First-principles data

Task: estimate the r2SCAN result for Ga2IrLa6 [Amm2].
Answer: interband part of Im ε(ω) at a photon energy of 3 eV 12 and interband part of Im ε(ω) at a photon energy of 5 eV 6.7

Q: What does r2SCAN give for Sr2Ni4Sn3Ge [P-4m2]?
A: The interband part of Im ε(ω) at a photon energy of 3 eV is 7.1 and the interband part of Im ε(ω) at a photon energy of 5 eV is 6.0.

Q: What does r2SCAN+rVV10 give for AuYRbTe3 [Cmcm]?
A: The interband part of Im ε(ω) at a photon energy of 3 eV is 5.1 and the interband part of Im ε(ω) at a photon energy of 5 eV is 5.8.

Task: estimate the r2SCAN result for AgZr2La [P4mm].
Answer: interband part of Im ε(ω) at a photon energy of 3 eV 12 and interband part of Im ε(ω) at a photon energy of 5 eV 5.3

Q: What does r2SCAN give for Ta4Nb3Zn [P4/mmm]?
A: The interband part of Im ε(ω) at a photon energy of 0.5 eV is 87, the interband part of Im ε(ω) at a photon energy of 0.75 eV is 53, the interband part of Im ε(ω) at a photon energy of 1 eV is 45, the interband part of Im ε(ω) at a photon energy of 1.25 eV is 32, the interband part of Im ε(ω) at a photon energy of 1.5 eV is 26 and the interband part of Im ε(ω) at a photon energy of 2 eV is 20.

Q: What does r2SCAN give for Zn3CrZr4 [P4/mmm]?
A: The interband part of Im ε(ω) at a photon energy of 3 eV is 18 and the interband part of Im ε(ω) at a photon energy of 5 eV is 7.0.

Task: estimate the r2SCAN result for AlMgB4 [Pbam].
Answer: interband part of Im ε(ω) at a photon energy of 3 eV 4.8 and interband part of Im ε(ω) at a photon energy of 5 eV 12

Q: What does r2SCAN give for Ta3SiC2 [P63/mmc]?
A: The interband part of Im ε(ω) at a photon energy of 3 eV is 12 and the interband part of Im ε(ω) at a photon energy of 5 eV is 10.

Task: estimate the r2SCAN result for Ca2AuAl [P21/m].
Answer: interband part of Im ε(ω) at a photon energy of 3 eV 4.4 and interband part of Im ε(ω) at a photon energy of 5 eV 4.2

Task: estimate the r2SCAN result for Cu5Pd4Ni [P4/mmm].
Answer: interband part of Im ε(ω) at a photon energy of 3 eV 10 and interband part of Im ε(ω) at a photon energy of 5 eV 5.7

Q: What does r2SCAN give for CaCuSn4 [Cmcm]?
A: The interband part of Im ε(ω) at a photon energy of 0.5 eV is 74, the interband part of Im ε(ω) at a photon energy of 0.75 eV is 50, the interband part of Im ε(ω) at a photon energy of 1 eV is 39, the interband part of Im ε(ω) at a photon energy of 1.25 eV is 34, the interband part of Im ε(ω) at a photon energy of 1.5 eV is 33 and the interband part of Im ε(ω) at a photon energy of 2 eV is 27.

Q: What does r2SCAN give for IrSc2Si [P21/m]?
A: The interband part of Im ε(ω) at a photon energy of 3 eV is 13 and the interband part of Im ε(ω) at a photon energy of 5 eV is 11.